defect chalcopyrite HgGa2S4 by PET-OMat-S (machine-learned potential) → elastic tensor component C44 29.86 GPa, ν (Hill average) 0.252, polycrystalline P-wave velocity 3.740 km/s, transverse acoustic velocity vT in polycrystalline form 2.154 km/s, elastic Debye temperature θD 247.9 K
O1 Sb2 Te2, 2D slab, biaxially strained in plane by +0.75% by HSE06@PBE → calculated band gap Eg 1.57 eV
Hf2 O8 Ti1 Zr1 (P2, #3), +0.8% strain applied along the [001] axis by PBE → maximum first-shell bond length around oxygen 2.180 Å, mean strain normal to the load axis -0.296 %
Hf1 S1 Se1 (P-3m1, #164) by PBE+D3(BJ) (remark: doubtful) → volume per atom 22.9 Å³/atom
As8 Ge3 Sn3 (R3, #146), -2% strain applied along the [0001] axis by PBE → mean strain normal to the load axis 0.548 %
Hf1 O9 Sr3 Zr2 (P4/mmm, #123), under uniaxial strain of +2% in the [001] direction, other dimensions fixed by PBEsol → CBM effective mass 0.50 m₀
Ge1 Se4 Zn3, 2D slab by PBE (remark: doubtful) → work function φ 4.95 eV
ZrSi5C3Ge3 (P3m1) by PET-OMat-S (machine-learned potential) → volume per atom 16.6 Å³/atom